First-principles data

2H-AlCuO2 (P63/mmc, #194) by r2SCAN+U, quasi-harmonic to first order -> thermal expansion along c at 300 K by r2SCAN+U 2.2 10⁻⁶/K; vs experimental value: AlCuO2 (delafossite, R-3m): linear thermal expansion coefficient 4.1 10⁻⁶/K (along c)